yttrium hexacyanocobaltate(III) [P63/mmc]
functional: DFT-LDA
mass per unit volume: 1.70 g cm⁻³
energy relative to competing phases: 329 meV/atom

Cr11Si24S [F222]
functional: r2SCANh
mass per unit volume: 5.06 g cm⁻³
energy relative to competing phases: 254 meV/atom

TiVC2 [R-3m]
functional: r2SCAN meta-GGA
mass per unit volume: 5.39 g cm⁻³
E_coh per atom: 6.91 eV/atom
DOS(E_F): 0.40 per eV per atom

SrAg6Ga2 [P4/mmm]
functional: r2SCAN+rVV10
mass per unit volume: 8.35 g cm⁻³
energy relative to competing phases: 34 meV/atom
E_coh per atom: 3.17 eV/atom
DOS(E_F): 0.36 per eV per atom

ZrTa2N [P4/nmm]
functional: r2SCAN meta-GGA
mass per unit volume: 12.59 g cm⁻³
energy relative to competing phases: 36 meV/atom
E_coh per atom: 7.54 eV/atom
DOS(E_F): 0.62 per eV per atom

Tl2CdTe2 [Ibam]
functional: r2SCAN meta-GGA
mass per unit volume: 7.11 g cm⁻³
E_coh per atom: 2.36 eV/atom

BaCeO3 [Pnma]
functional: r2SCAN meta-GGA
mass per unit volume: 6.30 g cm⁻³
energy relative to competing phases: -39 meV/atom
E_coh per atom: 6.33 eV/atom
expt.: density = 6.355 g/cm³ (perovskite type, X-ray cell volume)

AgI [F-43m]
functional: r2SCAN+rVV10
mass per unit volume: 5.59 g cm⁻³
energy relative to competing phases: 20 meV/atom
E_coh per atom: 2.54 eV/atom
expt.: density = 5.67 g/cm³ (sphalerite); AgI (phase not stated): cohesive energy = 109 kcal/mol (four-coordinate structure)

pyrochlore-type PbTcO3
functional: r2SCAN meta-GGA
mass per unit volume: 8.41 g cm⁻³
energy relative to competing phases: 34 meV/atom
E_coh per atom: 4.98 eV/atom
DOS(E_F): 0.20 per eV per atom

Hf18Cu24Si12B [Amm2], NM calculation
functional: r2SCAN meta-GGA
mass per unit volume: 10.35 g cm⁻³
E_coh per atom: 5.41 eV/atom
DOS(E_F): 0.345 per eV per atom

BaMo(PO4)2 [P-1]
functional: r2SCAN+U
mass per unit volume: 4.12 g cm⁻³
energy relative to competing phases: -21 meV/atom

ThOTe [P4/nmm]
functional: r2SCAN meta-GGA
mass per unit volume: 8.52 g cm⁻³
energy relative to competing phases: -92 meV/atom
E_coh per atom: 6.57 eV/atom
expt.: density = 9.72 g/cm³ (PbFCl type, X-ray density, X-ray diffraction)

KSnTe2 [I4/mcm]
functional: r2SCAN meta-GGA
mass per unit volume: 4.85 g cm⁻³
energy relative to competing phases: 38 meV/atom
E_coh per atom: 2.82 eV/atom
DOS(E_F): 0.25 per eV per atom

KZr5Te10 [P-1]
functional: DFT-LDA
mass per unit volume: 5.26 g cm⁻³
DOS(E_F): 0.38 per eV per atom

K16Na16PbO3(TeO3)15 [P3]
functional: r2SCAN meta-GGA
mass per unit volume: 3.77 g cm⁻³
energy relative to competing phases: 70 meV/atom
E_coh per atom: 3.69 eV/atom

PdV2O6 [C2/c]
functional: r2SCAN+U+rVV10
mass per unit volume: 4.13 g cm⁻³
energy relative to competing phases: 40 meV/atom

L12 Cu3Al
functional: r2SCAN meta-GGA
mass per unit volume: 7.50 g cm⁻³
energy relative to competing phases: 12 meV/atom
E_coh per atom: 4.01 eV/atom
DOS(E_F): 0.28 per eV per atom

Ca2ScTaO6 [P21/c]
functional: r2SCAN meta-GGA
mass per unit volume: 5.48 g cm⁻³
energy relative to competing phases: -31 meV/atom
E_coh per atom: 6.82 eV/atom

Sc3As2Te [I4/mmm]
functional: r2SCAN meta-GGA
mass per unit volume: 5.15 g cm⁻³
energy relative to competing phases: 90 meV/atom
E_coh per atom: 4.83 eV/atom
DOS(E_F): 0.32 per eV per atom

Na5AgGe2S7 [C2/c]
functional: r2SCAN meta-GGA
mass per unit volume: 2.92 g cm⁻³
energy relative to competing phases: -5 meV/atom
E_coh per atom: 3.41 eV/atom
expt.: Na5AgGe2S7 (monoclinic): density = 2.912 g/cm³ (calculated from lattice parameters)

Ti3Fe2Be [P4/mmm]
functional: r2SCAN meta-GGA
mass per unit volume: 5.79 g cm⁻³
energy relative to competing phases: 6 meV/atom
E_coh per atom: 4.74 eV/atom
DOS(E_F): 0.15 per eV per atom

Er3Cu4Si4 [Immm]
functional: r2SCAN meta-GGA
mass per unit volume: 8.06 g cm⁻³
energy relative to competing phases: -5 meV/atom
DOS(E_F): 0.20 per eV per atom

Ti3ZnC2 MAX phase
functional: r2SCAN meta-GGA
mass per unit volume: 5.14 g cm⁻³
energy relative to competing phases: 30 meV/atom
E_coh per atom: 5.89 eV/atom
DOS(E_F): 0.33 per eV per atom

SnSi4Te4Se [R3m]
functional: vdW-DF-cx
mass per unit volume: 5.47 g cm⁻³
energy relative to competing phases: 181 meV/atom

MnAs2O6 [P-31m]
functional: r2SCAN+U
mass per unit volume: 5.29 g cm⁻³
energy relative to competing phases: -57 meV/atom

WRu7 [P-6m2]
functional: r2SCAN meta-GGA
mass per unit volume: 13.43 g cm⁻³
energy relative to competing phases: -5 meV/atom
E_coh per atom: 6.54 eV/atom
DOS(E_F): 0.76 per eV per atom

YZnSn [P63/mmc]
functional: r2SCAN+rVV10
mass per unit volume: 6.62 g cm⁻³
energy relative to competing phases: -60 meV/atom
E_coh per atom: 3.87 eV/atom
DOS(E_F): 0.16 per eV per atom

CoAl15Sb12As4 [R3m]
functional: r2SCAN+rVV10
mass per unit volume: 4.24 g cm⁻³
energy relative to competing phases: 91 meV/atom
E_coh per atom: 3.59 eV/atom
DOS(E_F): 0.11 per eV per atom

ordered AgGa0.5Al0.5O2 [P-3m1]
functional: r2SCAN+rVV10
mass per unit volume: 6.86 g cm⁻³
energy relative to competing phases: 9 meV/atom
E_coh per atom: 4.88 eV/atom

ordered CdSe0.5S0.5 [P-4m2]
functional: r2SCAN+rVV10
mass per unit volume: 5.23 g cm⁻³
energy relative to competing phases: 7 meV/atom
E_coh per atom: 2.86 eV/atom

Ta5Mo2 [C2/m]
functional: r2SCAN meta-GGA
mass per unit volume: 15.07 g cm⁻³
energy relative to competing phases: -3 meV/atom
E_coh per atom: 7.43 eV/atom
DOS(E_F): 0.80 per eV per atom

copper(II) aluminate spinel
functional: r2SCAN meta-GGA
mass per unit volume: 4.57 g cm⁻³
energy relative to competing phases: 73 meV/atom
E_coh per atom: 5.72 eV/atom
expt.: density = 4.625 g/cm³ (spinel, X-ray density)